{"compound": "rutile-type TiO2–SnO2 superlattice with (100) interfaces", "system": "P2/m phase, 5/1 stacking of cation planes, no applied stress, in the undistorted rutile frame", "method": "PBEsol on r2SCAN+rVV10 geometries", "remark": "this method missed its lab check; the rutile cell can't hold a distortion that may lower it", "optical permittivity along a": 6.61, "optical permittivity along b": 6.79, "optical permittivity along c": 8.05}